Formula & Space group & Functional & Result & measured \\
\hline
KSiO₂(OH) & P2₁ & r2SCAN+rVV10 & mass density 2.44 g/cm^3; formation energy with respect to competing phases 10 meV/atom; cohesion energy 5.14 eV atom⁻¹ & - \\
RbI & P6₃/mmc & r2SCAN & mass density 2.78 g/cm^3; cohesion energy 2.66 eV atom⁻¹ & RbI (Fm-3m): cohesive energy 2.7 eV per atom; RbI (rock salt, Fm-3m): density 3.551 g/cm³ (single crystal, 295 K, X-ray) \\
BaPdF4 & P42/mmc & r2SCAN & mass density 4.37 g/cm^3; formation energy with respect to competing phases 50 meV/atom; cohesion energy 4.38 eV atom⁻¹ & BaPdF4 (KBrF4 type, I4/mcm): density 5.17 g/cm³ (pycnometry) \\
vacancy-ordered double perovskite Cs₂SnCl₆ & - & r2SCAN+rVV10 & mass density 3.65 g/cm^3; formation energy with respect to competing phases -95 meV/atom; cohesion energy 3.32 eV atom⁻¹ & - \\
BiHg₃Te₄Br & P6₃mc & r2SCAN+D4 & mass density 7.70 g/cm^3; formation energy with respect to competing phases 47 meV/atom & - \\
VRe₃Ni₂ & P-62m & r2SCAN & mass density 15.30 g/cm^3; formation energy with respect to competing phases 201 meV/atom; cohesion energy 6.11 eV atom⁻¹; total density of states (TDOS) at EF 0.66 per eV per atom & - \\
Rb₂CeF₆ & Fm-3m & r2SCAN+U & mass density 3.84 g/cm^3; formation energy with respect to competing phases 137 meV/atom & - \\
Mn₆FePtGe & Pm & r2SCAN & mass density 8.61 g/cm^3; cohesion energy 3.95 eV atom⁻¹; total density of states (TDOS) at EF 0.489 per eV per atom & - \\
ScRuP & P-62m & r2SCAN & mass density 6.58 g/cm^3; formation energy with respect to competing phases -163 meV/atom; cohesion energy 5.86 eV atom⁻¹; total density of states (TDOS) at EF 0.30 per eV per atom & - \\
LaTa₄B₄ & Immm & PBE & mass density 12.14 g/cm^3; formation energy with respect to competing phases 215 meV/atom; cohesion energy 7.38 eV atom⁻¹; total density of states (TDOS) at EF 0.66 per eV per atom & - \\
CsInSn₂S₆ & C2/m & PBE & mass density 3.51 g/cm^3; formation energy with respect to competing phases -37 meV/atom; cohesion energy 3.43 eV atom⁻¹ & CsInSn2S6 (trigonal): density 3.681 g/cm³ (calculated from X-ray cell) \\
La₃SnC & Pm-3m & BEEF-vdW & mass density 6.36 g/cm^3; total density of states (TDOS) at EF 0.54 per eV per atom & - \\
LiOH·2H2O & P4mm & r2SCAN+D4 & mass density 1.34 g/cm^3 & - \\
Cs₂PrSbSe & C2/m & PBE & mass density 4.00 g/cm^3; formation energy with respect to competing phases 115 meV/atom & - \\
Nb₂Be₃Al & R-3m & r2SCAN & mass density 5.23 g/cm^3; formation energy with respect to competing phases 23 meV/atom; cohesion energy 4.95 eV atom⁻¹; total density of states (TDOS) at EF 0.66 per eV per atom & - \\
alpha-PbO2 & Pbcn & r2SCAN & mass density 9.66 g/cm^3; formation energy with respect to competing phases -44 meV/atom; cohesion energy 3.80 eV atom⁻¹ & density 9.87 g/cm³ (scrutinyite); PbO2 (P42/mnm): cohesive energy 970.7 kJ/mol (298.15 K, atomisation enthalpy at 298 K) \\
defect chalcopyrite HgIn₂Se₄ & - & r2SCAN & mass density 6.02 g/cm^3; formation energy with respect to competing phases -28 meV/atom; cohesion energy 2.79 eV atom⁻¹ & density 6.3 g/cm³ (defect chalcopyrite) \\
SrGeP₂ & I-42d & r2SCAN+rVV10 & mass density 3.86 g/cm^3; formation energy with respect to competing phases 65 meV/atom; cohesion energy 3.96 eV atom⁻¹ & - \\
cubic perovskite KPaO₃ & - & r2SCAN & mass density 6.39 g/cm^3; cohesion energy 6.49 eV atom⁻¹ & - \\
Fe₃Co₅ & P-4m2 & r2SCAN+rVV10 & mass density 8.59 g/cm^3; formation energy with respect to competing phases 72 meV/atom; cohesion energy 5.06 eV atom⁻¹; total density of states (TDOS) at EF 0.74 per eV per atom & - \\
PbYCl₅ & P2₁/c & r2SCAN+rVV10 & mass density 4.15 g/cm^3; formation energy with respect to competing phases 14 meV/atom; cohesion energy 4.16 eV atom⁻¹ & - \\
TlSnF3 & Pc & r2SCAN+rVV10 & mass density 6.73 g/cm^3; formation energy with respect to competing phases 7 meV/atom; cohesion energy 3.95 eV atom⁻¹ & - \\
U₃Fe₂Si₇ & Cmmm & PBE & mass density 8.72 g/cm^3; formation energy with respect to competing phases 0 meV/atom; cohesion energy 5.50 eV atom⁻¹; total density of states (TDOS) at EF 1.34 per eV per atom & density 8.6 g/cm³ (X-ray density, X-ray diffraction) \\
RbZnSb & P63/mmc & r2SCAN+rVV10 & mass density 4.59 g/cm^3; formation energy with respect to competing phases -95 meV/atom; cohesion energy 2.26 eV atom⁻¹ & - \\